Computed values

V5RuSi2 [P-4m2] by HISS+SOC → theoretical Eg 0.00 eV
MoO2 [Pa-3] by r²SCAN+SOC → N(E) within ~0.4 eV of EF 0.233 states/eV per atom, largest on-site spin moment 1.889 Bohr magnetons, maximum absolute m_orb over all atomic sites 0.062 Bohr magnetons
Ca2Ag3Ga [R-3m] by SevenNet-l3i5 (machine-learned potential) (remark: without LO-TO splitting) → ω_max(Γ) 183 cm⁻¹
CaFeOS [P21], on the lattice of CaFeOSe by r²SCAN → net spin moment 0.00 μB/atom
Ba2HgMoO6 [Fm-3m] by MACE-MPA-0 (machine-learned potential) → frequency of the lowest Γ-point optical mode (negative values denote imaginary frequencies) -137.4 cm⁻¹
RhNiAgIn3 [Amm2], +1% equibiaxial strain in (001) by r²SCAN → a-axis lattice constant 3.227 Å, lattice constant b 4.658 Å, lattice parameter c 13.78 Å, density 9.840 g/cm3, average distance from each atom to its closest neighbor 2.747 Å, shortest Ni–X distance (X in the first shell) 2.666 Å
ZrSnS2Se2 [P3m1], +2.4% equibiaxial strain in (0001), other strain components zero by r²SCAN+D3(BJ) → me* 0.48 mₑ
Hg7Se6Te [R3m], at a pressure of 1.5 GPa by GGA-PBEsol → V/N 29.0 Å³ per atom
MgAu2Ga [P63/mmc] by HSE (remark: doubtful: it includes the strain energy of another functional's geometry) → heat of formation -0.45 eV atom⁻¹
VCoNiSi3 [R3m], +0.75% [1-100] uniaxial strain by WC (remark: doubtful: the gap is so narrow that the bands may be crossed or inverted) → theoretical Eg 0.04 eV
Pb3CdSSe3 [Imm2], -1% [100] uniaxial strain by HSE → theoretical direct band gap 1.586 eV, harmonic average of the effective mass of holes over crystal directions 0.220 mₑ
D022 NbAl3 [I4/mmm], -2% biaxial strain in the (110) plane by GGA-PBEsol → V/N 15.1 Å³ per atom
TaVW6 [Cmmm] by DFT-LDA → theoretical Eg 0.00 eV
Cd3Bi2S2Cl8 [C2/m] by rev-vdW-DF2 → theoretical direct band gap 2.725 eV
TaIrCuIn [F-43m] by vdW-DF-C09 (remark: doubtful: the gap is so narrow that the bands may be inverted) → harmonic average of the effective mass of holes over crystal directions 0.774 mₑ
InGa3Al2N6 [R3], -3% equibiaxial strain in (11-20), other strain components zero by HSE06@PBE → theoretical Eg 3.60 eV
Cu6PbWTe8 [F-43m] by r²SCAN → theoretical Eg 0.00 eV
Pd3Cd [Pm-3m] by r²SCAN-L → V/N 16.3 Å³ per atom
V3Pd2Pt [P4/mmm] by HSE → V/N 13.8 Å³ per atom
Pt2Ni2Ge3Si [Pm] by PET-OMat-S (machine-learned potential) → VRH shear modulus G 50.85 GPa, polycrystalline Young's modulus (Hill) 135.8 GPa, polycrystalline Poisson's ratio ν (Hill average) 0.335, longitudinal sound velocity vl (polycrystalline) 4.434 km/s, polycrystalline transverse sound velocity 2.207 km/s, Debye temperature from elastic constants 299.1 K
Ni2CuIn2 [P-3m1], -1.5% biaxial strain in the (0001) plane by r²SCAN → V/N 15.5 Å³ per atom
MnS2 [R-3m] by r²SCAN+rVV10 → N(E) within ~0.2 eV of EF 0.098 states/eV per atom, spin polarization near the Fermi level 53.67 %, largest on-site spin moment 3.100 Bohr magnetons [measured: MnS2 (pyrite, Pa-3): ordered moment = 5 μB (for Mn)]
Y4RuNi3 [I4/mmm] by HSE → N(E) within ~0.4 eV of EF 0.481 states/eV per atom
K2InYI6 [R3] by PET-OMAD-S (machine-learned potential) → heat of formation -1.37 eV atom⁻¹
AgLi2LaBi2 [P-3m1] by HSE → V/N 24.2 Å³ per atom
K4AuI2Cl [Imma] by WC (remark: doubtful: it includes the strain energy of another functional's geometry) → heat of formation -1.39 eV atom⁻¹
Cd3HgSSe3 [Pm] by Stillinger-Weber (force field) → V/N 27.0 Å³ per atom
VRuCoSi3 [Pmm2] by HSE → theoretical Eg 0.00 eV
Mo4Al [I4/m] by PET-OMat-S (machine-learned potential) → heat of formation -0.11 eV atom⁻¹
MnCo4Te6 [R-3], -1% equibiaxial strain in (0001) by PBEsol+DMFT (remark: not the ground state) → largest persistent d-electron local moment in the paramagnet 2.992 Bohr magnetons, max. d-shell μ_inst 3.242 Bohr magnetons
wurtzite HgTe, same cell size and shape as CdTe by PET-OMat-S+D3(BJ) (machine-learned potential) → C44 10.48 GPa, polycrystalline Poisson's ratio ν (Hill average) 0.370, longitudinal sound velocity vl (polycrystalline) 2.772 km/s, polycrystalline transverse sound velocity 1.258 km/s, Debye temperature from elastic constants 129.4 K [measured: unstrained HgTe (F-43m): Poisson's ratio = 0.35 (290 K, Hill average from single-crystal stiffnesses), longitudinal speed of sound = 2.76 km/s (298 K); unstrained HgTe (cubic, F-43m): Debye temperature = 143 K]
In3GaTe2S2 [F222] by rSCAN (remark: doubtful: it includes the strain energy of another functional's geometry) → heat of formation -0.38 eV atom⁻¹